DFT results

HSE run on In2Cu2SO3 in Cm, no. 8 (remark: doubtful: it includes the strain energy of another functional's geometry) finished: formation energy = -0.96 eV/atom
r²SCAN run on In5As3S3 in Pmm2 finished: formation energy = -0.53 eV/atom
rev-vdW-DF2 run on CuYSe2 in R-3m, no. 166 finished: formation energy = -1.12 eV/atom
WC run on Al2Se2Te in Immm finished: formation energy = -0.57 eV/atom
PET-MAD-S 1.6 (machine-learned potential) run on InGa3PSb3 in Amm2 finished: formation energy = -0.19 eV/atom
r²SCAN run on PtIr3Mo4 in Cmm2, no. 35 finished: formation energy = -0.35 eV/atom
r²SCAN run on Hg3MgS3Te in Pmn2_1, no. 31 finished: formation energy = -0.52 eV/atom
rVV10 run on AlPSiS in P3m1, no. 156 finished: formation energy = -0.58 eV/atom
GGA-PBEsol run on Nb2Hf2CN in Cmmm, no. 65 finished: formation energy = -0.87 eV/atom
GGA-PBEsol run on defect chalcopyrite In2ZnTe4 finished: formation energy = -0.32 eV/atom
RPA@r2SCAN run on OsCeSi3 in I4mm, no. 107 finished: formation energy = -0.60 eV/atom
RPA@r2SCAN run on Mn3V2 in I4/mmm, no. 139 finished: formation energy = -0.17 eV/atom
MACE-MPA-0 (machine-learned potential) run on Al3NiPtCu in P4mm, no. 99 finished: formation energy = -0.60 eV/atom
SCAN+rVV10 run on Sn2STe3 in Cm, no. 8 finished: formation energy = -0.09 eV/atom
MACE-MPA-0 (machine-learned potential) run on SnCuPdZn in I-4m2, no. 119 finished: formation energy = -0.22 eV/atom
PET-OMat-S (machine-learned potential) run on RuW2Ti2 in I4/mmm, no. 139 finished: formation energy = -0.35 eV/atom
r²SCAN run on In2Al2NP3 in Cm, no. 8 finished: formation energy = -0.44 eV/atom
r²SCAN run on Zr3Te in P4/mmm, no. 123 finished: formation energy = 0.20 eV/atom
LAK run on LaCaSbTe in R3m, no. 160 (remark: doubtful: it includes the strain energy of another functional's geometry) finished: formation energy = -1.51 eV/atom
GGA-PBEsol run on ZnAu2Mg3 in P4/mmm, no. 123 finished: formation energy = -0.43 eV/atom
GGA-PBEsol run on HgCdBe2Se4 in I-4, no. 82 finished: formation energy = -0.57 eV/atom
DFT-LDA run on MgGeN2 in I-42d, no. 122 finished: formation energy = -0.84 eV/atom
HSE run on Pd3Zn6Ir2Ru in Cmmm, no. 65 finished: formation energy = -0.44 eV/atom
GGA-PBEsol run on Mg4SrS5 in C2/m, no. 12 finished: formation energy = -1.59 eV/atom